First-principles data

Cu2Ga2SeS3 (C2, monoclinic) | r2SCAN | gap slope with pressure 63.3 meV/GPa | calculated gap slope with log volume -5.15 eV | calculated least direct gap slope with log volume -5.15 eV | hydrostatic bulk modulus 81.4 GPa
Y3Au4In2 intermetallic (Amm2, orthorhombic) | r2SCAN | interband ε2 (0.5 eV) 54 | interband ε2 (0.75 eV) 32 | interband ε2 (1 eV) 24 | interband ε2 (1.25 eV) 22 | interband ε2 (1.5 eV) 25 | interband ε2 (2 eV) 20
rubidium plutonium tin chloride RbPuSnCl6 (P312, trigonal) | r2SCAN+U | net moment 0.6 μB/atom
cesium strontium bromide Cs2Sr3Br8 (C2/m, monoclinic) | r2SCAN+rVV10 | electron mass (along b) 0.39 m_e | electron mass (at 5° from c) 0.43 m_e | electron mass (at 5° from the normal to the bc plane) 0.46 m_e
strontium indium neptunium chloride SrIn2NpCl8 (P2/m, monoclinic) | r2SCAN+rVV10 | states at the Fermi level 0.32 per eV per atom
C8H20Cu3N2O14P4 (P-1, triclinic) | r2SCAN+rVV10 | volume 9 Å³/atom
C16H20O2P2 (P2_1/c, monoclinic) | r2SCAN+rVV10 | electrons per atom (filled shells, C 2p) 2.8 | band centre from the valence band top (filled shells, C 2p) -5.04 eV | electrons per atom (filled shells, H 1s) 0.6 | band centre from the valence band top (filled shells, H 1s) -5.01 eV | electrons per atom (filled shells, P 3p) 3.0 | band centre from the valence band top (filled shells, P 3p) -2.24 eV
ThCuIn intermetallic (F-43m, cubic) | r2SCAN | absorption of a small sphere in water (400 to 700 nm) 14 μm²/μm³ | absorption of a small sphere in water (700 to 1350 nm) 4.2 μm²/μm³
La6Co3In intermetallic (P2_1/m, monoclinic) | r2SCAN | resistivity times mean free path along worst axis 73.4 ×10⁻¹⁶ Ω m²
calcium scandium chromium oxide Ca2ScCrO6 (P2_1/c, monoclinic) | r2SCAN+U | gap slope with pressure -9.1 meV/GPa | calculated gap slope with log volume 1.56 eV | calculated least direct gap slope with log volume 0.21 eV | log moment slope with log volume 1.00 | hydrostatic bulk modulus 171 GPa
MnRhZn6 intermetallic (Fm-3m, cubic) | r2SCAN | volume 14 Å³/atom
TaMoPd4 intermetallic (Pmmm, orthorhombic) | r2SCAN | bulk modulus 233 GPa